{"compound": "Ni3GaP3", "space_group": "Pmm2", "method": "r²SCAN+rVV10", "volume [Å³ per atom]": 15.0}